DFT results

## hydroxylated (101) face of α-cristobalite SiO₂ with 4.9 OH nm⁻² present as single silanols, gain peak (mostly the scissor of CH2 bonded to two C; the lower in wavenumber of 2 such) in the infrared difference spectrum (after less before, reacting groups only, field normal to the surface, 20 cm-1 line width) of the step O-H* + Ir(EtCp)(cod) → O-Ir(cod)* + EtCpH (cod = 1,5-cyclooctadiene), 1.6 nm² cell
r2SCAN+rVV10 results
remark: not checked against measurements; the product may have lower forms
infrared intensity per cell of a single line as high as the gain peak: 1.1 km/mol

## Si(100)-(2×1), with one H on each dimer atom, gain peak (mostly the rock of CH3 bonded to O) in the infrared difference spectrum (after less before, reacting groups only, field normal to the surface, 20 cm-1 line width) of the step Si-H* + SiPh(OMe)3 → Si-SiPh(OMe)2* + MeOH, 1.2 nm² cell
r2SCAN+rVV10 results
remark: not checked against measurements; the product may have lower forms
infrared intensity per cell of a single line as high as the gain peak: 1.3 km/mol

## Si₀.₅Ge₀.₅(100) surface with OH on the dimer Si and H on the dimer Ge, in a zigzag pattern along each row, gain peak (mostly the rock of CH3 bonded to N) in the infrared difference spectrum (after less before, reacting groups only, field normal to the surface, 20 cm-1 line width) of the step O-H* + Hf(NMe2)4 → O-Hf(NMe2)3* + HNMe2, 1.2 nm² cell
r2SCAN+rVV10 results
remark: not checked against measurements; one random arrangement of the alloy; the product may have lower forms
infrared intensity per cell of a single line as high as the gain peak: 11 km/mol

## adsorbate-free Ir(111), gain peak (mostly the rock of CH3 bonded to N; the lower in wavenumber of 2 such) in the infrared difference spectrum (after less before, reacting groups only, field normal to the surface, 20 cm-1 line width) of the step Ti(NMe2)4 → Ti(NMe2)3* + NMe2*, 1.0 nm² cell
r2SCAN+rVV10 results
remark: not checked against measurements; the product may have lower forms
infrared intensity per cell of a single line as high as the gain peak: 1.2 km/mol

## adsorbate-free Mo(110), gain peak (mostly the umbrella of CH3 bonded to Al) in the infrared difference spectrum (after less before, reacting groups only, field normal to the surface, 20 cm-1 line width) of the step AlHMe2 → AlMe2* + H*, 1.1 nm² cell
r2SCAN+rVV10 results
remark: not checked against measurements; the product may have lower forms
infrared intensity per cell of a single line as high as the gain peak: 3.9 km/mol

## hydroxylated α-Al₂O₃(0001) slab bearing 15.3 bridging OH per square nanometer of surface, gain peak (mostly the O-H stretch of hydrogen-bonded OH bonded to two Al; the higher in wavenumber of 2 such) in the infrared difference spectrum (after less before, reacting groups only, field normal to the surface, 20 cm-1 line width) of the step O-H* + SiPh(OMe)3 → O-SiPh(OMe)2* + MeOH, 1.4 nm² cell
r2SCAN+rVV10 results
remark: not checked against measurements; the product may have lower forms
infrared intensity per cell of a single line as high as the gain peak: 91 km/mol

## hydroxylated wurtzite ZnO(0001), with 5.6 bridging OH per nm², gain peak (mostly the O-H stretch of OH bonded to Zn) in the infrared difference spectrum (after less before, reacting groups only, field normal to the surface, 20 cm-1 line width) of the step O-H* + HfCl4 → O-HfCl3* + HCl, 1.1 nm² cell
r2SCAN+rVV10 results
remark: not checked against measurements; the slab has an unscreened polarization field; the product may have lower forms
infrared intensity per cell of a single line as high as the gain peak: 1.4 km/mol

## β-Si₃N₄(0001) with NH₂ and NH coverages of 6.0 and 6.0 nm⁻², gain peak (mostly the O-C stretch of CH3 bonded to O) in the infrared difference spectrum (after less before, reacting groups only, field normal to the surface, 20 cm-1 line width) of the step N-H* + SiPh(OMe)3 → N-SiPh(OMe)2* + MeOH, 1.5 nm² cell
r2SCAN+rVV10 results
remark: not checked against measurements; the product may have lower forms
infrared intensity per cell of a single line as high as the gain peak: 65 km/mol

## Ru(0001), with a quarter layer of O in hcp hollows (2×2), gain peak (mostly the antisymmetric N-C stretch of CH3 bonded to N) in the infrared difference spectrum (after less before, reacting groups only, field normal to the surface, 20 cm-1 line width) of the step Ti(NMe2)4 → Ti(NMe2)3* + NMe2*, 1.0 nm² cell
r2SCAN+rVV10 results
remark: not checked against measurements; the product may have lower forms
infrared intensity per cell of a single line as high as the gain peak: 18 km/mol

## adsorbate-free Al(111), gain peak (mostly the rock of CH3 bonded to N; the 3rd highest in wavenumber of 3 such) in the infrared difference spectrum (after less before, reacting groups only, field normal to the surface, 20 cm-1 line width) of the step Hf(NMe2)4 → Hf(NMe2)3* + NMe2*, 1.1 nm² cell
r2SCAN+rVV10 results
remark: not checked against measurements; the product may have lower forms
infrared intensity per cell of a single line as high as the gain peak: 1.1 km/mol

## adsorbate-free W(110), gain peak (mostly the C-H stretch of CH bonded to two C and Ru) in the infrared difference spectrum (after less before, reacting groups only, field normal to the surface, 20 cm-1 line width) of the step RuCp2 → Ru(C5H5)* + C5H5*, 1.1 nm² cell
r2SCAN+rVV10 results
remark: not checked against measurements; the product may have lower forms
infrared intensity per cell of a single line as high as the gain peak: 2.1 km/mol

## hydroxylated (-111) face of monoclinic-phase HfO₂ with singly coordinated OH at 2.3 nm⁻² and bridging OH at 2.3 nm⁻², gain peak (mostly the antisymmetric C-H stretch of CH3 bonded to C; the higher in wavenumber of 2 such) in the infrared difference spectrum (after less before, reacting groups only, field normal to the surface, 20 cm-1 line width) of the step O-H* + AlEt3 → O-AlEt2* + C2H6, 1.3 nm² cell
r2SCAN+rVV10 results
remark: not checked against measurements; the product may have lower forms
infrared intensity per cell of a single line as high as the gain peak: 4.4 km/mol